Compound; Symmetry; System; Theory; Remark; Result
zuktamrurite (FeP2); -; N substitutional on P (N_{P}), in the growth that favours it most; r2SCAN with HSE06 band edges; -; formation energy at the VBM for charge state +2 1.58 eV
TiAuSi; No. 62; -; r²SCAN; -; "magnitude of the Au quadrupole coupling constant 118 MHz; highest Au NQR frequency 65.9 MHz"
B-Ta2O5; -; Gd substitutional on Ta (Gd_{Ta}), in the growth that favours it most; r2SCAN with HSE06 band edges; further charges may be stable; "formation energy at the VBM for charge state 0 5.20 eV; formation energy at the VBM for charge state -1 6.14 eV; formation energy at the VBM for charge state -2 7.32 eV"
Cu2CdSnSe2S2; C2; F on S's site; HSE; further charges may be stable; "(+/-) charge transition level above the VBM 0.80 eV; (+/-) charge transition level below the CBM 0.06 eV"
Pt2Te3; No. 167; -; r2SCAN+rVV10; -; "platinum electric field gradient (Vzz) 2.70 ×10²¹ V/m²; platinum electric field gradient (EFG) asymmetry parameter 0.00"
C9H9Br2CuN2; No. 12; hole carriers; HSE06 + spin-orbit coupling; The holes are so heavy that they may hop rather than move in bands, which the calculation assumes; maximum S²σ/τ at 300 K 1.8 ×10¹⁰ W/(m K² s)
VIrSi; No. 62; -; r²SCAN; -; "iridium electric field gradient (Vzz) -7.28 ×10²¹ V/m²; iridium electric field gradient (EFG) asymmetry parameter 0.76"
Ba6RhAgAu; P-31c; -; r²SCAN; -; "gold electric field gradient (Vzz) -2.80 ×10²¹ V/m²; gold electric field gradient (EFG) asymmetry parameter 0.00; magnitude of the Au quadrupole coupling constant 37.0 MHz; highest Au NQR frequency 18.5 MHz"